Relaxed structures from a DFT study of the gas-phase protolysis ScCp2Cl + HCOOH → Sc(HCOO)Cp2 + HCl

They can include metastable forms and fragments. Learned potentials proposed many of the starting structures.

The reactants' complex (11 C, 1 Cl, 12 H, 2 O and 1 Sc atoms, singlet), relaxed in ωB97X-D3(BJ):
27
pbc="F F F"
Sc 0.152 -0.129 -0.121
C 1.408 -1.91 0.998
H 2.197 -2.401 0.429
C 1.548 -0.75 1.793
H 2.472 -0.199 1.966
C 0.269 -0.416 2.311
H 0.037 0.429 2.961
C -0.652 -1.391 1.855
H -1.72 -1.407 2.07
C 0.046 -2.307 1.036
H -0.385 -3.149 0.496
C -0.236 2.3 -0.184
H -1.153 2.687 0.26
C 0.99 2.102 0.486
H 1.19 2.321 1.535
C 1.913 1.546 -0.44
H 2.948 1.274 -0.233
C 1.258 1.43 -1.69
H 1.686 1.014 -2.601
C -0.072 1.879 -1.532
H -0.838 1.886 -2.307
Cl 0.239 -1.575 -2.14
O -2.06 -0.079 -0.325
C -2.902 -0.457 -1.133
H -3.972 -0.229 -0.98
O -2.677 -1.135 -2.216
H -1.684 -1.332 -2.297
